DFT results

TlAgTeCl$_6$ (space group P312, trigonal) was studied in r²SCAN shifted to the HSE06 gap + spin-orbit coupling, where its direct-transition absorption onset at α = 1 × 10⁴ cm⁻¹ equals 2.88 eV, its theoretical absorption onset energy minus bandgap equals 0.29 eV, its direct-transition absorption onset at α = 10 × 10⁴ cm⁻¹ equals 3.19 eV, its absorption coefficient at 589 nm from direct transitions equals 0.00 per μm and its theoretical maximum power conversion efficiency of a 0.5 μm thick solar cell from direct absorption equals 5.2 %.

tetragonal strontium nickel molybdate was studied in r²SCAN+U shifted to the HSE06 gap, where its direct-transition absorption onset at α = 1 × 10⁴ cm⁻¹ equals 3.64 eV, its theoretical absorption onset energy minus bandgap equals 0.19 eV, its direct-transition absorption onset at α = 10 × 10⁴ cm⁻¹ equals 3.83 eV, its absorption coefficient at 589 nm from direct transitions equals 0.00 per μm and its theoretical maximum power conversion efficiency of a 0.5 μm thick solar cell from direct absorption equals 0.7 %.